Simulation summary

PBE0-D3(BJ) gives the gas-phase reaction Ti(OEt)4 + NH3 → Ti(NH2)(OEt)3 + EtOH (remark: not checked against measurements) a ΔH_rxn at 298 K of 68.6 kJ mol⁻¹ and a reaction entropy ΔSr (298 K, 1 bar) of 26 J/(mol K). HSE06 predicts that H adatom on free-standing monolayer 2H-WS2 (remark: not checked against measurements) has a binding energy of the free neutral atom to the sheet (positive if bound) of 0.33 eV. ωB97M-V/SMD//B3LYP-D4 predicts that the aqueous cleavage of the Si-P bond of SiH2(OH)-PH2 (a cluster model of phosphorus-doped silicon) by OH⁻ (3 further explicit waters, etchant at 1 mol/L, associative path) (remark: this method missed its lab check) has an in vacuo electronic energy contribution to the free energy of activation at 25 °C of 44.6 kJ mol⁻¹, a continuum solvation contribution to ΔG‡ at 25 °C of 9.7 kJ mol⁻¹, a contribution of the zero-point energy change to the free energy of activation at 25 °C of -4.6 kJ mol⁻¹, a thermal enthalpy part of the Gibbs energy barrier at 25 °C of -4.2 kJ mol⁻¹ and an entropy term (-TΔS) of the free energy barrier at 25 °C of 11.1 kJ mol⁻¹. r2SCAN+rVV10 gives the reaction BuSH → SBu* + H* (by S-H scission, with the H going to the surface's O; BuSH = butanethiol) on 0.50 ML O/W(110) in the (2×1) phase (3-fold hollow sites) (1.13 nm² cell) a dTS(H–O) of the bond formed in the reaction of 1.37 Å, a S–H separation at the saddle point for the bond that breaks of 1.54 Å and a minimum possible magnitude of the transition state's imaginary frequency of 1000 1/cm. PBEsol ΔSCF on r2SCAN geometries gives a silicon–hydrogen defect pair (Si_In–H_i) in cubic indium oxide (charge +2, on the In site with 6 O at 2.13 to 2.23 Å, atom: O with 1 H at 0.98 Å, 3 In at 2.16 to 2.23 Å and 1 O at 2.53 Å, 1.0 Å from the defect) (remark: such values missed their lab check) an O 1s core-level shift (CLS) referenced to the ideal bulk crystal of 2.26 eV. transition-state theory on rev-vdW-DF2//r2SCAN+rVV10 predicts that the reaction MoCl5 → MoCl4* + Cl* at a full inhibitor layer of ethanol (bound by EtOH + OH* → C2H5O* + H2O; 5.4 per nm²), less one molecule per cell, on amorphous Al2O3 with 7.2 OH/nm² (1.11 nm² cell, gas at 10 Pa) (remark: not checked against measurements; from a constrained structure, not a true saddle; one patch of a glass that a learned potential made; the slab has a lower form; the true top may be higher; with estimated vibrations) has a log10 of the forward rate constant from the adsorbed state (s⁻¹) at 400 °C of -2.6. r2SCAN+rVV10 predicts that Ca+Hf co-substituted rocksalt AlN (cation-site fractions: 16.7% Ca, 16.7% Hf) (stress-free, one quasi-random Al32Ca8Hf8N48 cell) (remark: not checked against measurements) has an a lattice parameter of 4.326 Å. r2SCAN+rVV10 gives initially bare Al(100), after adsorbing 0.8 H per nm² (1.27 nm² cell) a mean Bader charge of added H bonded to 2 Al of -0.86 e and a mean H-Al bond length for added H bonded to 2 Al of 1.769 Å. r2SCAN + Boltzmann transport with a constant mean free path gives CsGa7 (space group R-3m) (r2SCAN structure) (remark: not checked against measurements) a three-axis average of the transverse orbital MR at a field-mean free path product of 100 T nm of 2.5 %, a three-axis average of the transverse orbital MR at a field-mean free path product of 1000 T nm of 83 %, an orbital Δρ∥/ρ0 averaged over three axes at Bℓ = 100 T·nm of 1.1 % and an orbital Δρ∥/ρ0 averaged over three axes at Bℓ = 1000 T·nm of 20 %. HSE06 on r2SCAN+rVV10 geometries gives AlN (wurtzite), B content 8.33% of all cation sites, B in alternate (0001) layers only (stress-free, Al44B4N48 cell, uniform polarization reversal through the layered hexagonal structure) (remark: not checked against measurements) a transition-state energy for polarization switching, relative to the initial polar state of 262.9 meV per formula unit. PBE0-D3(BJ)//ωB97X-D3(BJ) gives the gas-phase reaction SiCl(CH3)3 + Si(NH2)4 → Si(CH3)3(NHSi(NH2)3) + HCl (second reactant: a molecular model of an amino group; surface modeled: silicon nitride) (remark: not checked against measurements) a singlet TS enthalpy at 298 K with respect to the isolated reactants (step 2 of 2) of -5.4 kJ mol⁻¹. PBE0-D3(BJ)/SMD//B3LYP-D4 with 12 explicit outer waters gives the aqueous equilibrium [WO2(H2PO4)(OH)(H2O)2] ⇌ [WO2(HPO4)(OH)(H2O)2]⁻ + H⁺ (ligand, in any protonation state: phosphate) (remark: the same calculation in ωB97M-V/SMD missed its lab check; the method's mean absolute error on like measurements is 2.2 log units) a dissociation constant (pKa, 25 °C) of -1.8. r2SCAN+rVV10 gives SiMe3F adsorbed on bare NiSi(010), in the setting Pnma, whose b is the shortest axis (coverage 0.89 per nm², intact) (remark: the thin slab distorts; the surface is metastable, as it has a lower form; at best metastable, as a reacted form is lower in r2SCAN+rVV10) a shortest F_ads–Ni_surf bond distance of 2.25 Å and a largest Δd(Si-F) on adsorption of 0.032 Å. r2SCAN+rVV10 predicts that Se adatom on free-standing monolayer GaSe (remark: the same atoms are lower as another defect; not checked against measurements) has a binding energy of the free neutral atom to the sheet (positive if bound) of 1.12 eV. rev-vdW-DF2 with HSE06 band edges predicts that Br on N's site in alpha-Si3N4 (space group P31c) (on the 6c site with 3 Si neighbours at a mean 1.73 Å, with the pure elements as reservoirs) (remark: not converged with the cell's size; not checked against measurements) has a formation energy with the Fermi level at midgap of 7.10 eV and an equilibrium charge state for a mid-gap Fermi level of 0.00 e. ωB97M-V without VV10//ωB97X-D3(BJ) predicts that gaseous NO (name: nitric oxide) has a molecular dipole moment of 0.14 D. DD-PBE0 on HSE06 geometries predicts that Mg on Si's site next to a vacancy of O in α-quartz SiO2 (space group P3221) (charge -1, spin 1/2, about C1 symmetry, nucleus: O with 2 Si at 1.62 Å, 1.62 Å from the atom with the most spin) has a ¹⁷O A_iso of -81.5 MHz, a ¹⁷O anisotropic HFCC A_aniso (A∥ = A_iso + 2A_aniso) of -6.60 MHz, a ¹⁷O quadrupolar coupling constant CQ of -5.70 MHz and an atomic spin population (Voronoi partitioning) of 0.048 electrons. RPBE//r2SCAN+rVV10 predicts that the reaction PH3(g) → PH2* + H* (dissociative adsorption) at the two atoms of the upper terrace's last dimer (bare Si and bare Si) on stepped Si(001)-(2×1) with rebonded SB steps, H-terminated except at the reaction site (4.73 nm² cell) (remark: r2SCAN+rVV10 missed its lab check on barriers) has a ΔE‡ (from the adsorbed state) of 0.52 eV, an apparent barrier referenced to separated reactants of 0.00 eV and an Ea,rev of 1.87 eV. r2SCAN-D4//ωB97X-D3(BJ) predicts that the gas-phase dissociative electron attachment e⁻ + TaCl5(SMe2) → TaCl4(SMe2)⁻ + Cl (remark: not checked against measurements) has a thermochemical threshold Eth(0 K) of 2.19 eV. transition-state theory on PBE0-D3(BJ) predicts that the gas-phase reaction AlH2(NEtMe) → AlH2(NHMe) + C2H4 (remark: not checked against measurements) has a log10 of the high-pressure-limit rate constant in s⁻¹ at 200 °C of -20.5, a log10 of the high-pressure-limit rate constant in s⁻¹ at 300 °C of -14.5 and a log10 of the high-pressure-limit rate constant in s⁻¹ at 400 °C of -10.3. PBEsol predicts that PdAsSe (space group P213, #198) (r2SCAN structure) has an average Fermi velocity of 4.63 ×10⁵ m/s. r²SCAN gives the four-layer hexagonal inclusion on (111) in aluminum phosphide (AlP) (space group F-43m, #216) (both faces together) (remark: not checked against measurements) a fault energy per unit area of 48.2 mJ/m² and an unrelaxed fault energy of 49.7 mJ/m². harmonic transition-state theory on rev-vdW-DF2 predicts that the reaction Cu(hfac)2* + O* → Cu(CF3C(O)CC(CF3)O)(hfac)* + OH* on Cu(111) (hfac: hexafluoroacetylacetonate) (remark: this method missed its lab check on barriers) has a log10 of the site-normalized forward rate constant in s⁻¹ at unit coverages, 200 °C of 6.2, a log10 of the site-normalized forward rate constant in s⁻¹ at unit coverages, 300 °C of 7.3, a log10 of the site-normalized forward rate constant in s⁻¹ at unit coverages, 400 °C of 8.2 and a lg(k_rev/s⁻¹) at 300 °C, site-normalised, unit coverages of 5.4. r2SCAN-D4//ωB97X-D3(BJ) gives the gas-phase dissociative electron attachment e⁻ + PO2 → PO + O⁻ (remark: not checked against measurements) a thermochemical threshold Eth(0 K) of 3.95 eV.